Computed values

Q: What does r2SCAN + T-matrix and Boltzmann transport give for Na(Al) in AlSb (aluminum antimonide) (charge state -2, free-carrier scattering neglected, defect concentration 1 × 10²⁰ cm⁻³) (remark: this method missed its lab check on dopants that give free carriers; the defect's scattering is probably a little low)?
A: The lattice thermal conductivity at 300 K with defect scattering from force-constant changes only is 17.0 W/m·K.

Q: What does PBE0-D3(BJ)/SMD//B3LYP-D4 give for the aqueous cleavage of the Si-N bond of Si(OH)3-NHSiH3 (a cluster model of silicon nitride) by HF (1 further explicit water, etchant at 1 mol/L, associative path) (remark: this method missed its lab check; the change with temperature is unreliable; ωB97M-V's Si-N barriers are far below those from measured etch rates)?
A: The log10(k_Eyring/s⁻¹) per bond at 80 °C with 1 mol/L etchant is 2.1.

Task: estimate the DFT (r2SCAN) result for cubic intermetallic PtAl2 (Fm-3m) (fluorite, sheared on the (110) plane in the [1-10] direction, all other stresses relaxed to zero) (remark: past the first instability in r2SCAN).
Answer: true shear stress at a shear strain of 35% 15.1 GPa, true shear stress at a shear strain of 38.5% 17.3 GPa, true shear stress at a shear strain of 42% 19.3 GPa and true shear stress at a shear strain of 42.9% 19.8 GPa

Q: What does DFT (r2SCAN) give for a Zn atom (bonded to 4 O; 3.53 Å from the defect) at an O vacancy holding two H (charge 0; as two H on metals; the missing O was bonded to 3 Ga; nearest metals Ga at 1.7 Å, Ga at 1.9 Å, Ga at 2.3 Å, Ga at 3.3 Å and Ga at 3.4 Å) in amorphous gallium-zinc oxide (5:1 Ga:Zn) (remark: not checked against measurements; a learned potential made the glass; with the core hole its sign may differ)?
A: The initial-state Zn 1s core-level binding energy shift relative to the Zn average in the defect-free film is 0.37 eV and the Zn 1s BE shift (initial state only, same atom, defective minus pristine) is 0.03 eV.

Task: estimate the DFT (PBEsol) result for Cr(C) in 3C-SiC (charge state +2, 2 unpaired electrons, off-site Cr resembling a vacancy-interstitial pair) (remark: from a small supercell, whose images affect the defect strongly).
Answer: 7th shortest Cr···Si contact distance among Si atoms adjacent to Cr or to its initial position 3.63 Å

Task: estimate the B3LYP-D4/C-PCM result for the second transition state in the aqueous cleavage of the Si-N bond of SiF3-N(SiH3)2 (a cluster model of silicon nitride) by OH⁻ (1 further explicit water, etchant at 1 mol/L, associative path; at this point: Si-N breaks and 2 H transfers).
Answer: Si–N distance to the leaving group 2.010 Å and imaginary-mode frequency νi (magnitude) 186 cm^-1

Task: estimate the rev-vdW-DF2 result for AlH3(N(CH3)3) adsorbed on Al-terminated Al3Ti(110) precovered with 17.1 Al per nm² (surface cell area 1.4 nm²).
Answer: net atoms-in-molecules (AIM) charge of the adsorbate -0.90 e, adsorption-induced work function change -1.24 eV and largest harmonic frequency of the adsorbed species 3048 cm^-1

Task: estimate the LDA on r2SCAN+rVV10 geometries result for a shorted capacitor of tetragonal (P4mm) PbTiO3 (001) between Pt(001) electrodes (17 cation planes thick, ending in TiO2, fcc Pt strained to fit the film, abrupt single-domain model, with Al in place of all the outermost cations at its top interface, polarized toward the top interface, reached by spontaneous reversal from the opposite polarity) (remark: not checked against measurements; carriers spilled into the film in r2SCAN+rVV10, so barriers and fields reflect a pinned band edge, not the interface).
Answer: shift of the top interface's electron barrier from the stoichiometric interface's (with the stoichiometric capacitor polarized the opposite way) -0.74 eV

Task: estimate the DFT (PBEsol) result for diffusion of the interstitial N along the coincidence interface of Al3Sc(111) with Ti(0001) (1:4 interface supercell, azimuthal rotation 0°, misfit strain of -1.6% and -1.6% taken up by Ti) (remark: the same calculation in r2SCAN missed its lab check; an idealized interface; the defect probably lies lower away from the interface).
Answer: migration energy along [10-1] 0.74 eV, migration energy along [-12-1] 0.74 eV, migration barrier along the easiest direction, referenced to bulk -0.36 eV and migration barrier in the easiest direction minus the bulk's, plus the segregation energy -2.02 eV

Q: What does rev-vdW-DF2 give for the band of the skeletal bend at N bonded to two C and two Ru (mixed with the rock of CH3 bonded to N; symmetric Ru-N stretch of N bonded to two C and two Ru; the highest in wavenumber of 3 such; one mode per cell) at the reacting site before the step NMe2* → MeN=CH2* + H* (earlier: NMe2 is adsorbed alone) on adsorbate-free Ru(0001) (cell area 1.0 nm²) (remark: not checked against measurements)?
A: The out-of-plane IR intensity per cell is 0.1 km/mol.

Q: What does r2SCAN on HSE06 geometries give for Ca on Al's site next to Ge on Al's site in α-Al2O3 (R-3c) (charge -1, spin 1/2, about C3 symmetry) (remark: this charge is never the stable one)?
A: The total net spin on aluminum atoms is 0.02 electrons, the total net spin on calcium atoms is 0.00 electrons, the total net spin on germanium atoms is 0.40 electrons and the total net spin on oxygen atoms is 0.58 electrons.

Q: What does rev-vdW-DF2 give for P substituted for one Ti atom 2.2 Å below the TiN(100) surface (remark: this method missed its lab check on pure metals)?
A: The substitutional impurity formation energy (μ_P set by gaseous PH3 minus 3/2 H2, μ_Ti by bulk solid Ti) is 5.67 eV and the E_segr from a like site at 4.2 Å depth to this site (negative if exothermic) is -0.01 eV.